Simulation summary

r2SCAN gives Mg8Hg4Ti8O11 [P-3m1] (remark: the magnetic order is undecided) a total magnetic moment per atom of 0.05 μ_B/atom.
r2SCAN gives the La2W2O9(211) surface [Pbcn, #60] (remark: perhaps lowered by a distortion) a surface energy σ of 0.86 J m⁻².